r²SCAN+rVV10 run on amorphous organosilicate dielectric (SiCOH) averaging 0.67 methyl groups per silicon atom (simulated as Si₂₇C₁₈O₄₅H₅₄), one NH3 molecule, closest guest–host pair H···H at 2.12 Å, in one cell's bottleneck centred 2.18 Å from the nearest atom of the glass without the guest (remark: the glass is a bond-switching model) finished: length of the hop over the barrier = 2.9 Å, largest net move of an atom of the glass in the hop over the barrier = 1.0 Å, barrier of that single hop from its shallower side (at coarser settings) = 0.06 eV, barrier of that single hop from its deeper side (at coarser settings) = 0.14 eV
r²SCAN+rVV10 run on OH-containing amorphous SiO₂ (OH/Si molar ratio 1/6, cell composition Si₃₆O₇₅H₆), one HCl molecule, one amorphous cell, at its Si10O10 ring bottleneck, nearest atom 2.24 Å from the center in the gas-free matrix, minimum penetrant–matrix distance H–O 2.12 Å (remark: the glass is a bond-switching model) finished: length of the hop over the barrier = 3.7 Å, largest net move of an atom of the glass in the hop over the barrier = 1.0 Å, barrier of that single hop from its shallower side (at coarser settings) = 0.37 eV, barrier of that single hop from its deeper side (at coarser settings) = 0.45 eV
r²SCAN+rVV10 run on amorphous SiO2, one Kr atom, at one cell's bottleneck, in a ring of 8 Si and 8 O atoms, centred 2.05 Å from the nearest atom of the undisturbed glass, closest contact Kr to O 2.69 Å (remark: a learned potential made the glass) finished: length of the hop over the barrier = 7.2 Å, largest net move of an atom of the glass in the hop over the barrier = 0.5 Å, barrier of that single hop from its shallower side (at coarser settings) = 1.17 eV, barrier of that single hop from its deeper side (at coarser settings) = 1.95 eV
r²SCAN+rVV10 run on borophosphosilicate glass (Si₂₈B₆P₄O₇₅, B:P:Si = 3:2:14), one HF molecule, at the migration bottleneck of one glass model, inside a ring with 8 Si, 2 B and 10 O members, centred 2.28 Å from the nearest atom before gas insertion, tightest contact 1.49 Å from guest H to host O (remark: the glass is a bond-switching model; for the intact gas, which may also react with the glass) finished: length of the hop over the barrier = 4.3 Å, largest net move of an atom of the glass in the hop over the barrier = 0.3 Å, barrier of that single hop from its shallower side (at coarser settings) = 0.40 eV, barrier of that single hop from its deeper side (at coarser settings) = 0.57 eV